- La3CoRu [P21/m, No. 11]: DFT-r2SCAN net magnetic moment 0.00 μB/atom
- Y6SbTe3S2 [C2/m, No. 12]: r²SCAN+rVV10 wavelength (dip in reflectance) 460 nm, reflectance (dip in reflectance) 24 %
- Ca5InSn4 [P4/mmm, No. 123]: DFT-r2SCAN unscreened plasma energy of free electrons 5.31 eV, least unscreened plasma energy over polarisations 1.92 eV, lowest plasmon 12.10 eV, plasmonic quality −ε1/ε2 at 633 nm 0.97, sunlight absorbed by an opaque piece 36 %, daylight through a 10 nm film 48 %
- Ba2ZrOSe3 [Immm, No. 71]: r²SCAN+rVV10 shifted to the HSE06 gap refractive index at long wavelengths 2.48, electronic permittivity 6.15, refractive index at 589 nm 2.78, birefringence at long wavelengths 0.220, birefringence at 589 nm 0.481, onset of direct absorption at 1 per μm 2.14 eV
- Rb3CmO4 [P2/c]: DFT-r2SCAN sizes of spin moments (with spin-orbit coupling, Cm) 4.80 μB, sizes of spin moments (with spin-orbit coupling, O) 0.15 μB, net spin moment (with spin-orbit coupling) 4.84 μB per formula unit
- CaNi2As2 [P4/nmm, No. 129]: DFT-r2SCAN nearest neighbours (Ni–As) 2.35 Å, nearest neighbours (Ca–As) 3.12 Å
- C10H6CdN12 [I41/amd, No. 141]: r²SCAN+rVV10 mean Bader basin volume (Cd) 15.2 Å³, mean Bader basin volume (C) 8.8 Å³, mean Bader basin volume (N) 14.0 Å³, mean Bader basin volume (H) 6.4 Å³
- HfTaTe4 [P2/m, No. 10]: r²SCAN+rVV10 plasma frequency 3.55 eV, rms Fermi velocity 5.60 ×10⁵ m/s, resistivity times mean free path 22.7 ×10⁻¹⁶ Ω m², lowest plasma frequency 1.04 eV, highest plasma frequency 4.34 eV, resistivity times mean free path along best axis 15.5 ×10⁻¹⁶ Ω m²